We ran SCAN on the francium hafnium hydride Fr₂HfH₆ (space group No. 164) and found that its formation energy is -0.16 eV per atom.
When the beryllium zinc sulfide Be₂Zn₅S₇ (space group No. 160) is calculated with r2SCAN meta-GGA, the formation energy is -1.02 eV per atom.
When the cesium lithium zirconium selenide Cs₂Li₂ZrSe₄ (space group No. 21) is calculated with optB88-vdW, the formation energy is -1.54 eV per atom.
When Mn2NiGa3 (space group P4/mmm) is calculated with BLYP (remark: doubtful: it includes the strain energy of another functional's geometry), the formation energy is -0.01 eV per atom.
When Sc4TaP5 (space group Immm) is calculated with SevenNet-l3i5 (machine-learned potential), the formation energy is -1.34 eV per atom.
We ran DFT-LDA on intermetallic MgTaRh₂ (space group No. 225) (remark: doubtful: it includes the strain energy of another functional's geometry) and found that its formation energy is -0.54 eV per atom.
We ran OFR2 on the tantalum germanide Ta₈Ge (space group No. 139) (remark: doubtful: it includes the strain energy of another functional's geometry) and found that its formation energy is -0.05 eV per atom.
We ran MS-B86bl on intermetallic Ag₈CuBi₃ (space group No. 156) and found that its formation energy is 0.20 eV per atom.
When the molybdenum carbide Mo₃C (space group No. 62) is calculated with r²SCAN+rVV10, the formation energy is 0.01 eV per atom.
When MgCu4Sn-type MgLuNi₄ is calculated with HSE06 hybrid DFT (remark: doubtful: it includes the strain energy of another functional's geometry), the formation energy is -0.34 eV per atom.
When C₄H₆S₄ (space group No. 14) is calculated with SevenNet-0 (machine-learned potential) (remark: doubtful: it includes the strain energy of another functional's geometry), the formation energy is -0.03 eV per atom.
When Sc₂Te₂Se (space group No. 71) is calculated with DFT (PBEsol), the formation energy is -1.35 eV per atom.
We ran DFT (PBEsol) on CeSeF (space group No. 129) and found that its formation energy is -2.77 eV per atom.
We ran DFT (PBEsol) on AlTa4W5 (space group P4/mmm) and found that its formation energy is -0.03 eV per atom.
We ran vdW-DF-cx on the calcium titanium oxide Ca₃Ti₂O₇ (space group No. 139) (remark: doubtful: it includes the strain energy of another functional's geometry) and found that its formation energy is -3.42 eV per atom. When Ca3Ti2O7 (Cmc21) is measured, the formation enthalpy is -4004 kJ/mol (298 K).
When the barium cadmium bromide Ba₂CdBr₆ (space group No. 162) is calculated with mBEEF (remark: doubtful: it includes the strain energy of another functional's geometry), the formation energy is -2.01 eV per atom.